Calculated properties

Within HSE06@PBE, a neutral oxygen-site vacancy (V_O) (4-fold site) in Zr3GeO8 (I-42m) (24 atoms per supercell) is found to have a calculated widest gap near the Fermi level of 4.224 eV and a calculated gap between filled and empty levels of 4.224 eV.
BiSbSTe2 (C2/m) was studied in LDA (remark: doubtful: it includes the strain energy of another functional's geometry), where its formation energy equals -0.14 eV per atom.
When the (110) surface of GaP (F-43m) is measured, the surface energy is 1.9 J/m² (zinc-blende, (110) face). The (110) surface of zinc-blende GaP (F-43m) (7.8 Å film) was studied in WC (remark: doubtful: it includes the strain energy of another functional's geometry), where its surface energy equals 0.89 J/m².
Within SevenNet-l3i5+D3(BJ) (machine-learned potential), a sheet of SnPtS2SeTe (Pm) (1 layer) is found to have a cleavage energy of 0.43 J/m².
the Mn-Fe-Co compound MnFeCo (P3m1) was studied in MEAM (force field) (remark: without LO-TO splitting), where its highest zone-center phonon frequency equals 259 cm⁻¹.
Within GGA-PBEsol, the (11-20) surface of Cd3SSeTe (P3m1) (4.3 Å film) is found to have an ionization potential of 5.66 eV.
The (11-20) surface of titanium monoarsenide (P63/mmc) (9.1-Å-thick slab) was studied in GGA-PBE, where its work function equals 4.23 eV.
Within GGA-PBEsol, the Mn-Co-Al-In compound Mn2Co2AlIn3 (Fmmm) is found to have a density of states within about 0.4 eV of the Fermi level of 1.010 states/eV per atom, a spin polarisation near the Fermi level of -42.24 % and a largest spin moment on one atom of 3.095 μB.
Phosphorus on the sulfur site (P_S) (site 1 of 3) in Cd5BeS3Se3 (P3m1) (on 1 of 12 sublattice sites) was studied in LDA, where its calculated gap between filled and empty levels equals 0.000 eV.
Within PBE+D3(BJ), a neutral tantalum-site vacancy (V_Ta) in TaWSSe3 (P3m1) (24 atoms per supercell) is found to have a mean outward shift of the defect site's first shell of neighbours of -0.004 Å and a largest shift of a host atom of 0.081 Å.
The (111) surface of V-Ag compound VAg3 (Pm-3m) (7.2-Å-thick slab) was studied in GGA-PBE, where its density of states within about 0.2 eV of the Fermi level equals 0.975 states/eV per atom, its spin polarisation near the Fermi level equals 73.36 % and its largest spin moment on one atom equals 2.821 μB.
Within GGA-PBE, the (010) surface of TiGeSi (P21/c) (4.9 Å film) (remark: doubtful: it includes the strain energy of another functional's geometry) is found to have a surface energy of 1.66 J/m².
the W-Mo compound WMo5 (P4/mmm) was studied in PBE+SOC, where its density of states within about 0.4 eV of the Fermi level equals 0.609 states/eV per atom.
Within PBE+D3(BJ), a freestanding sheet of ZrPCl (P3m1) (1 ML) is found to have a cleavage energy of 0.35 J/m².
Within LDA, K4SnSiO6 (P21/m) (remark: doubtful) is found to have a hole mass (harmonic mean over directions) of 1.942 m_e.
Within GGA-PBE, the (11-20) surface of beryllium cobalt gallium germanide Be2Co4GaGe (R-3m) (9.6-Å-thick slab) is found to have a work function of 4.64 eV.
TaSnS2Se2 (Pm) was studied in PBE+D3(BJ), where its volume equals 23.0 Å³ per atom.
Within r²SCAN+D3(BJ)-ATM, La3YAl4O12 (Im-3m) (remark: doubtful: the cell and its end members may not have kept one structure) is found to have an energy of mixing from LaAlO3 and YAlO3 in the Pm-3m structure of 4.400 meV/atom.
Sb substituting for Se in trigonal Se (P3221) (1 in 27) was studied in r²SCAN+rVV10 (remark: doubtful), where its net spin moment of the cell equals 0.000 μB and its largest spin moment on one atom equals 0.000 μB.
A thin film exposing the (11-20) face of Ca-Mg compound CaMg (~7 Å slab cut parallel to the {110} planes of the cubic parent structure) was studied in GGA-PBE, where its density of states within about 0.2 eV of the Fermi level equals 0.984 states/eV per atom.
A freestanding sheet of WMo2S2Se4 was studied in GGA-PBE, where its calculated widest gap near the Fermi level equals 1.524 eV and its calculated gap between filled and empty levels equals 1.524 eV.
The (100) surface of KH2N (P42/ncm) (9.9 Å film) was studied in r²SCAN, where its surface energy equals 0.14 J/m².
ordered In0.5Ga0.5Se (P63mc) was studied in PET-OMAD-S+D3(BJ) (machine-learned potential), where its formation energy equals -0.45 eV per atom.
Within GGA-PBE, phosphorus on the selenium site (P_Se) (site 5 of 5) in Cd4Hg2SSe5 (P3m1) (on 1 of 15 sublattice sites) (remark: doubtful: it includes the strain energy of another functional's geometry) is found to have a substitution energy of 1.89 eV.